the reaction Ru(hfac)2(CO)2* + O* → Ru(hfac)(CO)2* + CF3C(O)2CHC(CF3)O* on Ru(0001) (hfac: hexafluoroacetylacetonate) was studied in RPBE//rev-vdW-DF2 (remark: this method puts whole depositions too far uphill), where its Δ_rE for separately adsorbed species equals -0.46 eV.